When Pd5TlAs (P4/mmm) is calculated with r²SCAN, the root-mean-square displacement of palladium along the c axis at 298 K is 0.082 Å, the r.m.s. amplitude of thermal vibration of Pd transverse to the c-axis at T = 298 K is 0.085 Å, the root-mean-square displacement of thallium along the c axis at 298 K is 0.083 Å, the r.m.s. amplitude of thermal vibration of Tl transverse to the c-axis at T = 298 K is 0.082 Å, the root-mean-square displacement of arsenic along the c axis at 298 K is 0.077 Å and the r.m.s. amplitude of thermal vibration of As transverse to the c-axis at T = 298 K is 0.073 Å.

We ran r²SCAN on Ag2 S6 Sc2 Zr1 (P-31m, trigonal) and found that its root-mean-square displacement of silver along the c axis at 298 K is 0.112 Å, its r.m.s. amplitude of thermal vibration of Ag transverse to the c-axis at T = 298 K is 0.211 Å, its root-mean-square displacement of scandium along the c axis at 298 K is 0.099 Å, its r.m.s. amplitude of thermal vibration of Sc transverse to the c-axis at T = 298 K is 0.089 Å, its root-mean-square displacement of zirconium along the c axis at 298 K is 0.113 Å and its r.m.s. amplitude of thermal vibration of Zr transverse to the c-axis at T = 298 K is 0.087 Å.

We ran r²SCAN on Cu1 O8 Tm1 W2 (P2/c, monoclinic) and found that its u_rms(W) along a at 298 K is 0.067 Å, its RMS atomic displacement (W, b axis, 298 K) is 0.077 Å, its root-mean-square displacement of tungsten along the c axis at 298 K is 0.073 Å, its u_rms(O) along a at 298 K is 0.092 Å, its RMS atomic displacement (O, b axis, 298 K) is 0.101 Å and its root-mean-square displacement of oxygen along the c axis at 298 K is 0.093 Å.

When NaMnSb (P4/nmm) is calculated with r²SCAN, the root-mean-square displacement of sodium along the c axis at 298 K is 0.142 Å, the r.m.s. amplitude of thermal vibration of Na transverse to the c-axis at T = 298 K is 0.152 Å, the root-mean-square displacement of manganese along the c axis at 298 K is 0.111 Å, the r.m.s. amplitude of thermal vibration of Mn transverse to the c-axis at T = 298 K is 0.109 Å, the root-mean-square displacement of antimony along the c axis at 298 K is 0.106 Å and the r.m.s. amplitude of thermal vibration of Sb transverse to the c-axis at T = 298 K is 0.104 Å.